First-principles data

Cs$_{10}$MoAs$_{14}$O$_{2}$S$_{2}$I$_{2}$ (1 0 1) (space group P1) was studied in r²SCAN (remark: perhaps lowered by a distortion), where its surface energy σ equals 0.14 J/m^2.

The (10-11) surface of Ir3B (space group R-3c) was studied in r²SCAN, where its surface energy σ equals 2.17 J/m^2.

Within r²SCAN, Mn$_{2}$CoGa (1 1 1) (space group P4/mmm) is found to have a surface energy σ of 1.77 J/m^2.

BaHgSnTe$_{4}$ (1 3 1) (space group Fdd2) was studied in r2SCAN+rVV10 (remark: may be polar), where its surface energy σ equals 0.41 J/m^2.

Within r²SCAN, RhPdSn (1 0 0) (space group Pnma) (remark: perhaps lowered by a distortion) is found to have a surface energy σ of 1.32 J/m^2.

Within r²SCAN, the (2-1-12) surface of Ge3N4 (space group P31c) is found to have a surface energy σ of 2.20 J/m^2.

As measured, B2O3 (phase not stated) has a mean surface energy of 0.096 J/m² (solid). Within r²SCAN, B$_{2}$O$_{3}$ (1 0 0) (space group Cmc2$_{1}$) is found to have a surface energy σ of 0.50 J/m^2.

Within r²SCAN, Pd$_{6}$S (11$\bar{2}$2) (space group P$\bar{3}$1c) is found to have a surface energy σ of 1.20 J/m^2.

Ni$_{4}$Pd$_{3}$Cu (1 0 0) (space group P4mm) was studied in r²SCAN, where its surface energy σ equals 1.93 J/m^2.

When TiO2 (rutile, P42/mnm) is measured, the mean surface energy is 2.2 J/m² (anhydrous surface). Within r²SCAN, TiO$_{2}$ (1 1 0) (space group C2/c) is found to have a surface energy σ of 0.77 J/m^2.

Within r²SCAN, Cs$_{2}$Pt (10$\bar{1}$2) (space group P$\bar{3}$m1) (remark: perhaps lowered by a distortion) is found to have a surface energy σ of 0.10 J/m^2.

HgCdGeSiP$_{4}$ (1 2 1) (space group I$\bar{4}$) was studied in r2SCAN+rVV10, where its surface energy σ equals 0.94 J/m^2.

Within r²SCAN, Mn$_{4}$Ge (2 0 $\bar{1}$) (space group C2/m) is found to have a surface energy σ of 1.13 J/m^2.

Within r²SCAN, KPF$_{6}$ (11$\bar{2}$0) (space group R$\bar{3}$) is found to have a surface energy σ of 0.13 J/m^2.

Hf$_{3}$TaFe$_{8}$ (10$\bar{1}$3) (space group P3m1) was studied in r²SCAN, where its surface energy σ equals 2.66 J/m^2.

Bi$_{2}$Sb$_{2}$TeSe$_{5}$ (1 0 0) (space group P2$_{1}$/m) was studied in r2SCAN+rVV10, where its surface energy σ equals 0.22 J/m^2.

The (02-21) surface of GaSbPo2 (space group R-3m) was studied in r2SCAN+D4, where its surface energy σ equals 0.41 J/m^2.

AlAsO$_{4}$ (01$\bar{1}$1) (space group P3$_{1}$21) was studied in r²SCAN, where its surface energy σ equals 1.04 J/m^2.

Within r²SCAN, Fr₂NaBiBr₆ (110) (space group Fm3̄m) is found to have a surface energy σ of 0.16 J/m^2.

Within r2SCAN+rVV10, the (001) surface of AgMo2AsS3 (space group Pm) (remark: may be polar) is found to have a surface energy σ of 0.72 J/m^2.

MgOs$_{2}$O$_{6}$ (1 1 1) (space group P4$_{2}$/mnm) was studied in r²SCAN, where its surface energy σ equals 1.58 J/m^2.

Within r²SCAN, the (411) surface of Ta4Si3 (space group I-43d) is found to have a surface energy σ of 2.06 J/m^2.

Within r²SCAN, VPd$_{6}$Sb (1 1 1) (space group Fm$\bar{3}$m) is found to have a surface energy σ of 1.36 J/m^2.

Within r²SCAN, Ti$_{2}$Cu$_{3}$Al (21$\bar{3}$0) (space group P6$_{3}$/mmc) is found to have a surface energy σ of 2.07 J/m^2.

The (112) surface of CoMnN2 (space group I-42d) was studied in r²SCAN, where its surface energy σ equals 1.40 J/m^2.

Mn$_{3}$Fe$_{4}$Pd (1 0 1) (space group Fmmm) was studied in r²SCAN, where its surface energy σ equals 2.01 J/m^2.

The (12-31) surface of Cr2Mn (space group P-3m1) was studied in r2SCAN+rVV10, where its surface energy σ equals 2.28 J/m^2.

Zr$_{3}$TaTc$_{4}$C$_{4}$ (1 0 0) (space group Pma2) was studied in GGA-PBEsol, where its surface energy σ equals 2.00 J/m^2.

Within r²SCAN, PdTiO$_{4}$ (0 0 1) (space group Pmn2$_{1}$) (remark: may be polar) is found to have a surface energy σ of 1.36 J/m^2.

Rb$_{3}$SbTe$_{3}$Se (10$\bar{1}$1) (space group R3m) was studied in r2SCAN+rVV10, where its surface energy σ equals 0.30 J/m^2.

Mg$_{2}$SbI (1 1 0) (space group I$\bar{4}$2d) was studied in r2SCAN+rVV10, where its surface energy σ equals 0.42 J/m^2.

Cu$_{2}$AuAsS$_{4}$ (2 1 3) (space group I$\bar{4}$2m) was studied in r2SCAN+rVV10, where its surface energy σ equals 0.41 J/m^2.